DFT results

At the DFT (r2SCAN) level, Bi1 Fe1 O3 in R3c (ferromagnetically ordered) shows a net moment of 0.94 μB/atom. In experiments on Bi1 Fe1 O3 (perovskite), the saturation moment per atom is 0.01 μB (in a saturating field, 5 K, weak ferromagnetism of canted antiferromagnet, epitaxial film, SQUID magnetometry).